{"formula": "gas-phase reaction TaCl4(NEtMe) → TaCl4(NHMe) + C2H4", "xc": "ωB97M-V//PBE0-D3(BJ)", "remark": "not checked against measurements", "ΔG_rxn at 500 K and 1 bar [kJ/mol]": 2, "ΔG_rxn at 700 K and 1 bar [kJ/mol]": -31}
{"formula": "the gas-phase reaction Fe(iPr-amd)2 + H2O → Fe(OH)(iPr-amd) + HiPr-amd", "case": "iPr-amd: N,N'-diisopropylacetamidinato", "xc": "ωB97M-V//PBE0-D3(BJ)", "remark": "not checked against measurements", "ΔG_rxn at 500 K and 1 bar [kJ/mol]": 7, "ΔG_rxn at 700 K and 1 bar [kJ/mol]": -10}
{"formula": "gas-phase reaction InH3(py) → InH3 + pyridine", "case": "py: pyridine", "xc": "ωB97M-V//PBE0-D3(BJ)", "remark": "this method missed its lab check", "ΔG_rxn at 500 K and 1 bar [kJ/mol]": 13, "ΔG_rxn at 700 K and 1 bar [kJ/mol]": -14}